{"formula": "SnPtCuAg", "sg": "F-43m, cubic", "xc": "DFT-PBEsol", "atomic volume [A^3/atom]": 16.0}
{"formula": "AlGaO3", "sg": "R3, rhombohedral", "xc": "DFT-PBEsol", "atomic volume [A^3/atom]": 9.5}